NaSr$_{2}$LaS$_{4}$ (sodium strontium lanthanum sulfide) (P2/m, No. 10), neutral sodium-on-lanthanum antisite defect, 32-site supercell, all Δμ = 0 relative to the elemental phases
functional: PBEsol+D3(BJ)
remark: doubtful: it includes the strain energy of another functional's geometry
defect formation energy: 6.02 eV

intermetallic ZrTa$_{2}$Nb$_{3}$ (P4/mmm, No. 123), neutral zirconium vacancy, 24-site supercell, all Δμ = 0 relative to the elemental phases
functional: PET-MAD-S 1.6 (machine-learned potential)
defect formation energy: 2.97 eV

LaAgCuZn3 (P-6m2), neutral Cu vacancy, 36-atom cell, from the pure elements
functional: MACE-MPA-0 (machine-learned potential)
defect formation energy: 0.76 eV

intermetallic Ca$_{2}$RuZn$_{3}$ (R-3m, No. 166), neutral calcium-on-ruthenium antisite defect, 24-site supercell, all Δμ = 0 relative to the elemental phases
functional: HSE06 hybrid DFT
remark: doubtful: it includes the strain energy of another functional's geometry
defect formation energy: 2.46 eV

LaIr$_{2}$GeP (P4/nmm, No. 129), neutral phosphorus-on-iridium antisite defect (4-fold site), 30-site supercell, all Δμ = 0 relative to the elemental phases
functional: PET-OMat-S (machine-learned potential)
defect formation energy: 1.15 eV

HfTi$_{5}$N$_{6}$ (hafnium titanium nitride) (P4/mmm, No. 123), neutral nitrogen vacancy (site 3 of 4), 48-site supercell, all Δμ = 0 relative to the elemental phases
functional: HSE06 hybrid DFT
remark: doubtful: it includes the strain energy of another functional's geometry
defect formation energy: 2.67 eV

MnCl$_{4}$ (manganese chloride) (C2/c, No. 15), neutral chlorine self-interstitial, manganese-rich, 30 atoms/cell
functional: vdW-DF-C09
remark: doubtful: it includes the strain energy of another functional's geometry
defect formation energy: 2.04 eV

intermetallic Mn$_{2}$FeGa (P4/mmm, No. 123), neutral manganese vacancy, 32-site supercell, all Δμ = 0 relative to the elemental phases
functional: SevenNet-l3i5 (machine-learned potential)
defect formation energy: 0.71 eV

Zr$_{3}$NO (R-3, No. 148), neutral zirconium vacancy, 30-site supercell, all Δμ = 0 relative to the elemental phases
functional: DFT (PBEsol)
defect formation energy: 3.38 eV

InAl$_{7}$P$_{3}$As$_{5}$ (Cm, No. 8), neutral arsenic vacancy (site 3 of 5), 48-site supercell, all Δμ = 0 relative to the elemental phases
functional: SOGGA
remark: doubtful: it includes the strain energy of another functional's geometry
defect formation energy: 3.94 eV

Ir4Ni5 (I4/mmm), neutral Ir vacancy, 27-atom cell, Ni-rich
functional: AM05
remark: doubtful: it includes the strain energy of another functional's geometry
defect formation energy: 2.44 eV

Ga$_{4}$Al$_{2}$N$_{5}$P (Cm, No. 8), neutral nitrogen vacancy (site 3 of 5), 36-site supercell, all Δμ = 0 relative to the elemental phases
functional: DFT (PBEsol)
defect formation energy: 3.89 eV